Computed values

Task: estimate the r²SCAN+rVV10//rev-vdW-DF2 result for the reaction Ti(N(CH3)2)3(Cp)* → Ti(cyclo[CCHCHCHCH])(N(CH3)2)3* + H* on Si-terminated C54-TiSi2(111) precovered with 13.2 H per nm² (surface cell area 1.82 nm²) (remark: the same calculation in rev-vdW-DF2 missed its lab check on clean surfaces' barriers; the layer has a lower arrangement that the search missed; the surface itself rearranges; counts from the reactant's rearranged layer; the top may be too high, as its layer is in a higher form than the reactant's; the search may have missed a lower arrangement of the layer; may include a further rebuilding of the surface).
Answer: energy of the transition state relative to the gas-phase reactant 0.37 eV

Q: What does LAK on r²SCAN geometries give for a Zn atom (bonded to 4 O at 1.89 to 2.02 Å) (the higher in coupling of 2 such) in amorphous Ga-Zn oxide (Ga:Zn = 1:2) (defect-free, quenched sample 7) (remark: such values missed their lab check; a learned potential made the glass)?
A: The quadrupole coupling C_Q of ⁶⁷Zn is 26.7 MHz.

Task: estimate the PBEsol + harmonic transition-state theory on rescaled r²SCAN geometries and vibrations result for S migration by the interstitial mechanism in W (space group Pm-3n) (under 1 bar each of H2S and H2, as if the solution stayed dilute and no compound formed) (remark: not checked against measurements).
Answer: log10 of the permeability in atoms/(m s) (100 °C) -42.2, log10 of the permeability in atoms/(m s) (400 °C) -14.6 and log10 of the permeability in atoms/(m s) (800 °C) -1.7

Task: estimate the result of a mean-field microkinetic model on r²SCAN+rVV10//rev-vdW-DF2 (worse than guessing on published processes) for ZrAl₃ thermal ALD with an ABC sequence of ZrF₄, AlI₃ and H₂ on Al-terminated D0₂₃-ZrAl₃(110) (doses: 10 Pa for 2 s then 100 Pa for 10 s then 100 Pa for 10 s, with 5 s purges) (remark: this model missed its lab check; saturation is unsure, as dense layers rebuild the surface; no growth of ZrAl3; that may be false, as this functional puts deposition too far uphill).
Answer: net Al growth per cycle (200 °C) 0.00 atoms/nm², net Zr growth per cycle (200 °C) 0.00 atoms/nm², net Al growth per cycle (300 °C) 0.00 atoms/nm², net Zr growth per cycle (300 °C) 0.00 atoms/nm², net Al growth per cycle (400 °C) -0.26 atoms/nm² and net Zr growth per cycle (400 °C) -0.087 atoms/nm²

Task: estimate the RPBE result for the complex formed by nitrogen at the sulfur position and rhenium at the molybdenum position in 2H-molybdenum disulfide (2H polytype, at the measured lattice, charge 0, Cs symmetry, local vibrational mode: the 3rd highest of 4).
Answer: harmonic wavenumber 530 cm-1

Q: What does r²SCAN give for an O atom (bonded to 1 In and 2 Zn; 2.90 Å from the defect) at an O vacancy with one H 2.6 Å away (charge -1; as H on metal; the missing O was bonded to 2 In and 1 Zn; the metals nearest to the vacant site are Zn at 1.7 Å, In at 1.7 Å, In at 1.9 Å, In at 3.2 Å and Zn at 3.7 Å) in amorphous indium zinc oxide with an atomic In:Zn ratio of 1:2 (remark: not checked against measurements; a learned potential made the glass; metals trap two of the electrons, and in HSE06 such forms are almost never as stable as charge +1; without the cell's charged background, about 0.2 eV higher per unit of positive charge; with the core hole its sign may differ)?
A: The initial-state O 1s binding-energy shift (relative to its element's mean in the defect-free film) is -0.52 eV and the initial-state O 1s binding-energy shift (relative to the same atom without the defect) is -0.16 eV.

Task: estimate the r²SCAN+rVV10 result for Gd-doped polar orthorhombic Hf₀.₅Zr₀.₅O₂ (Pca2₁) with Gd on 12.5% of cation sites and charge-compensating vacancies on 3.12% of O sites ((001)-oriented film at -2% biaxial strain, single Hf₁₄Zr₁₄Gd₄O₆₂ special quasirandom structure, lowest unconstrained polarization-switching path found for 32 formula units) (remark: not checked against measurements).
Answer: switching barrier 52.9 meV per formula unit

Q: What does RPBE ΔSCF on r²SCAN+rVV10 geometries give for a W atom (in Cl4W; bonded to 4 Cl, and to 2 Ir of the surface) of the adsorbed product of the step WCl5 → WCl4* + Cl* on bare Ir(111) (coverage 0.98 per nm²) (remark: not checked against measurements; the product may have lower forms; about the mean of a spin-split line; less sure for a transition metal in a compound)?
A: The core-level W 4f7/2 binding-energy shift (relative to W bonded to 6 F in gaseous WF6, after adding the adsorbate-free surface's work function) is -7.44 eV.